DFT results

According to r2SCAN meta-GGA, Ag2HfWO6 (R-3) has a harmonic average of the effective mass of holes over crystal directions of 2.054 m₀.

At the DFT (PBEsol) level, barium aluminum oxide (Ba₃Al₄O₉) (R3̄m) (remark: doubtful) shows a harmonic average of the effective mass of holes over crystal directions of 1.165 m₀.

At the r2SCAN meta-GGA level, TlHfS₂Cl (P2₁/m) (remark: doubtful) shows a harmonic average of the effective mass of holes over crystal directions of 1.147 m₀.

According to r2SCAN+D3(BJ), Ca3At4I2 (P-1) has a harmonic average of the effective mass of holes over crystal directions of 0.623 m₀, a maximum zone-centre phonon frequency ω_max of the modelled cell of 201.3 cm⁻¹ and an E_mix (ref. CaAt₂ and CaI₂, both P3̄m1) of 0.872 meV per atom.

At the HSE06 hybrid DFT level, ordered PbSnTe₁.₅Se₀.₅ (Cm) (remark: doubtful) shows a harmonic average of the effective mass of holes over crystal directions of 0.101 m₀.

At the DFT (PBEsol) level, Na2ScO6I (R-3) shows a harmonic average of the effective mass of holes over crystal directions of 3.281 m₀, a shear modulus (VRH average) of 65.13 GPa, a VRH Young's modulus of 166.7 GPa, an elastic modulus C11 of 236.5 GPa and an elastic modulus C12 of 77.74 GPa.

According to DFT (PBEsol), Mg2La2CuAgP4 (Cm) has a harmonic average of the effective mass of holes over crystal directions of 0.377 m₀, a shear modulus (VRH average) of 45.38 GPa, a VRH Young's modulus of 114.6 GPa, a maximum zone-centre phonon frequency ω_max of the modelled cell of 352.0 cm⁻¹, an E_mix (ref. MgLaCuP₂ and MgLaAgP₂, both P3m1) of 0.263 meV per atom and a ν_VRH of 0.263.

According to DFT (PBEsol), LaSnSbS₆ (P312) has a harmonic average of the effective mass of holes over crystal directions of 1.390 m₀, a shear modulus (VRH average) of 19.02 GPa, a VRH Young's modulus of 51.85 GPa, an elastic modulus C11 of 101.5 GPa and an elastic modulus C12 of 60.83 GPa.